Compound & Case & Theory & Remark & ⁷¹Ga quadrupolar coupling constant C_Q [MHz] & Quadrupolar asymmetry \\
\hline
amorphous Ga2O3 & Ga atom (bonded to 4 O; to 5 O without the defect; 3.86 Å from the defect) at an O vacancy holding one H (charge +1; as H on metal; the missing O was bonded to 3 Ga; nearest metals Ga at 1.7 Å, Ga at 1.9 Å, Ga at 2.1 Å, Ga at 3.3 Å and Ga at 3.4 Å) & r2SCAN & such values missed their lab check; a learned potential made the glass & -27.2 & 0.46 \\